{"compound": "orthorhombic Co₂P", "method": "PBEsol", "remark": "doubtful", "density of states within about 0.4 eV of the Fermi energy [states/eV per atom]": 0.921}
{"compound": "Ga₃AlN₂AsP", "space_group": "No. 8", "method": "r²SCAN", "remark": "doubtful", "density of states within about 0.4 eV of the Fermi energy [states/eV per atom]": 0.059}
{"compound": "Hf₃Se₅Te", "space_group": "No. 156", "system": "neutral Hf vacancy defect (v_{Hf}) (site 1 of 3), 36-site supercell", "method": "r2SCAN+rVV10", "density of states within about 0.4 eV of the Fermi energy [states/eV per atom]": 0.159}
{"compound": "NaIn₂", "space_group": "No. 191", "system": "neutral B interstitial defect (Bᵢ), 36-site supercell", "method": "r²SCAN", "density of states within about 0.4 eV of the Fermi energy [states/eV per atom]": 0.370}
{"compound": "HfZr₃CN₃", "space_group": "No. 107", "system": "substitutional O impurity at the N site (O_{N}) (next to 1 Hf and 5 Zr), 16.7% O substitution", "method": "r²SCAN", "density of states within about 0.4 eV of the Fermi energy [states/eV per atom]": 0.266}
{"compound": "Ta₃Ti", "space_group": "No. 225", "method": "PBE", "density of states within about 0.4 eV of the Fermi energy [states/eV per atom]": 1.599, "mixing energy relative to Ta and Ti in the Im-3m structure [meV/atom]": 20.54}
{"compound": "Sn₆Ge₃Si₅", "space_group": "No. 1", "system": "substitutional Mg impurity at the Sn site (Mg_{Sn}) (site 5 of 6), 1 out of 12", "method": "r2SCAN+rVV10", "density of states within about 0.4 eV of the Fermi energy [states/eV per atom]": 0.137}
{"compound": "LiZrNbCu", "space_group": "No. 25", "system": "neutral antisite Zr on the Li sublattice (Zr_{Li}) (next to 2 Cu, 2 Li, 6 Nb and 1 Zr), 32-site supercell", "method": "PBE", "density of states within about 0.4 eV of the Fermi energy [states/eV per atom]": 0.869}
{"compound": "Sr₃MgIrO₆", "space_group": "No. 167", "method": "r²SCAN", "remark": "doubtful", "density of states within about 0.4 eV of the Fermi energy [states/eV per atom]": 0.312, "spin polarization P close to the Fermi level [%]": -73.13}
{"compound": "Sr₃Zn₆Sb₅As", "space_group": "No. 157", "method": "PBEsol", "density of states within about 0.4 eV of the Fermi energy [states/eV per atom]": 0.062, "ΔE_mix vs. P-3m1 SrZn₂Sb₂ and P-3m1 SrZn₂As₂ [meV/atom]": 6.271}
{"compound": "hexagonal WC", "space_group": "P-6m2", "system": "neutral O interstitial, 36-atom cell", "method": "SCAN", "remark": "doubtful: the average over energy may be far from the value at the Fermi level itself, and can even change the other way", "density of states within about 0.4 eV of the Fermi energy [states/eV per atom]": 0.154}
{"compound": "TaW", "space_group": "No. 65", "system": "neutral N interstitial defect (Nᵢ), 32-site supercell", "method": "PBE", "density of states within about 0.4 eV of the Fermi energy [states/eV per atom]": 0.620}
{"compound": "Hf3TaS3Se5", "system": "sheet", "method": "r²SCAN", "remark": "doubtful", "density of states within about 0.4 eV of the Fermi energy [states/eV per atom]": 0.234}
{"compound": "WNbS₂Se₂", "space_group": "No. 156", "system": "substitutional Bi impurity at the Se site (Bi_{Se}) (next to 3 Nb), 25% Bi substitution", "method": "GFN1-xTB (tight binding)", "density of states within about 0.4 eV of the Fermi energy [states/eV per atom]": 0.582}
{"compound": "Hf₈N₅", "space_group": "No. 115", "system": "neutral Hf vacancy defect (v_{Hf}) (site 4 of 4), 26-site supercell", "method": "PBEsol", "density of states within about 0.4 eV of the Fermi energy [states/eV per atom]": 0.483}
{"compound": "RuRhAl₂", "space_group": "No. 6", "method": "PBE", "remark": "doubtful", "density of states within about 0.4 eV of the Fermi energy [states/eV per atom]": 0.354}
{"compound": "θ-TaN", "space_group": "P-6m2", "system": "neutral N vacancy, 36-atom cell", "method": "rev-vdW-DF2", "remark": "doubtful", "density of states within about 0.4 eV of the Fermi energy [states/eV per atom]": 0.165}
{"compound": "TiAs", "space_group": "No. 194", "method": "PBE", "density of states within about 0.4 eV of the Fermi energy [states/eV per atom]": 0.549}
{"compound": "moncheite (PtTe₂)", "method": "PBE+D3(BJ)", "remark": "doubtful", "density of states within about 0.4 eV of the Fermi energy [states/eV per atom]": 0.388}
{"compound": "HfTiGe₂Si₂", "space_group": "No. 22", "system": "substitutional W impurity at the Hf site (W_{Hf}), 25% W substitution", "method": "r²SCAN", "density of states within about 0.4 eV of the Fermi energy [states/eV per atom]": 0.292}
{"compound": "Mn₂CoCuSb₂", "space_group": "No. 115", "method": "MS2", "density of states within about 0.4 eV of the Fermi energy [states/eV per atom]": 0.321, "spin polarization P close to the Fermi level [%]": 63.78, "largest atomic spin magnetic moment [μB]": 3.826}
{"compound": "TaMo₄", "space_group": "No. 87", "system": "substitutional Zr impurity at the Ta site (Zr_{Ta}), 1 out of 5", "method": "LDA", "density of states within about 0.4 eV of the Fermi energy [states/eV per atom]": 0.531}
{"compound": "B2 FeCo", "space_group": "No. 221", "method": "optB88-vdW", "remark": "doubtful", "density of states within about 0.4 eV of the Fermi energy [states/eV per atom]": 0.715, "spin polarization P close to the Fermi level [%]": -57.66}
{"compound": "Mo₅B₂Si", "space_group": "No. 69", "system": "substitutional P impurity at the B site (P_{B}), 1 out of 8", "method": "PBEsol", "density of states within about 0.4 eV of the Fermi energy [states/eV per atom]": 0.640}